Calculated properties

Crystal	Symmetry	System	Theory	Remark	Result
intermediate in the aqueous cleavage of the Si-Br bond of Si(SiH3)3-Br (a cluster model of silicon after a halogen's etch) by HF2⁻	-	6 further explicit waters, etchant at 1 mol/L, associative path; at this point: adduct	ωB97M-V/SMD//B3LYP-D4	-	WBI of the Si–Br bond to the leaving group 0.27; IAO net charge q(Si) of the central atom 0.42 e; IAO partial charge of the leaving bromine atom -0.69 e; Si-F Wiberg bond order (new bond) 0.44
hafnon (HfSiO₄)	-	Ni on the Hf site, M_tot = 3 μ_B at q = -1, M_tot = 2 μ_B at q = -2	r2SCAN	-	offset ΔQ of the potential energy curve minima for charge states -1 and -2 2.34 amu^½ Å; largest single-atom relaxation between charge states -1 and -2 0.25 Å
fluorinated anatase TiO2(101), with 5.2 terminal F and 5.2 bridging F per nm²	-	etch step *TiF2 + *O + HF(g) + H2O(g) → *TiF2-F + *O-H + H2O(g), where F is shared with Ti (HF splitting its H-F bond over TiF2 and O, with H2O as the proton's relay), 1.16 nm² slab cell	RPBE//r2SCAN+rVV10	not checked against measurements; a higher saddle may lie on the way; the saddle covers only a later part of the step	intrinsic barrier from the adsorbed state 1.17 eV; ETS relative to the separated reactants 1.19 eV; effective barrier including desorption, defined as the largest rise from any state to a later state 1.29 eV
ScAl	Pm-3m	dissolved Ni, rich limits set by the pure elements or spontaneous vacancies, ignoring other compounds	PBEsol on r2SCAN geometries	the same calculation in r2SCAN missed its lab check; may not be converged with the cell's size; this route is in doubt	activation energy for Sc-vacancy-mediated diffusion at equilibrium under Sc-rich conditions, referenced to the most stable site 3.98 eV; activation energy for Sc-vacancy-mediated diffusion at equilibrium under Al-rich conditions, referenced to the most stable site 2.06 eV
SiO₂/4H-SiC stack with (0001) and (000-1) interfaces	-	C atom (bonded to 3 Si at 1.79 to 1.80 Å; 2.0 Å from the defect's centre; 5.9 Å into the 4H-SiC from the interface at the C face (000-1) of 4H-SiC) at a Si vacancy (charge -2; spin moment 2 μB; 3.8 Å into the 4H-SiC from the interface at the C face (000-1) of 4H-SiC) in a stack	PBEsol ΔSCF on HSE06 geometries	atoms' shifts narrowly missed their lab check; one small model of the interface	initial-state component of the C 1s binding-energy shift, referenced to the average peak position inside pristine 4H-SiC -1.79 eV; C 1s final-state shift with respect to the mean line in the interior of pristine 4H-SiC -0.60 eV
ferroelectric o-phase (Pca21) Hf₀.₅Zr₀.₅O₂ (001) layer between two grounded W (110) contacts	-	bcc tungsten constrained to the film's in-plane cell, ordered alloy 8 cationic layers thick, one domain, sharp interfaces, 1/2 surplus fluorine per outer-layer cation on the top-electrode side, polarization defined against cubic fluorite and pointing away from that side	r2SCAN+rVV10	not checked against measurements	E⊥ in the film (normal to the film plane, negative if opposing P) 3.6 MV/cm
SiMe3Cl adsorbed on GaN(10-10), with one NH2 on each top Ga and one H on each top N	-	coverage 1.01 × 10¹⁴ cm⁻², molecular state	r2SCAN+rVV10	not checked against measurements	E_ads (negative for stable adsorption) -0.45 eV
the aqueous equilibrium [Ag(CH2N5)(H2O)] + CH2N5⁻ ⇌ [Ag(CH2N5)2]⁻ + H2O	-	ligand, in any protonation state: 5-aminotetrazolate	DLPNO-CCSD(T)/CBS//B3LYP-D4 plus ωB97M-V/SMD solvation with no outer waters	the same calculation in ωB97M-V/SMD missed its lab check; the method's mean absolute error on like measurements is 9.5 log units	log stability constant (log₁₀ K) at 25 °C 7.1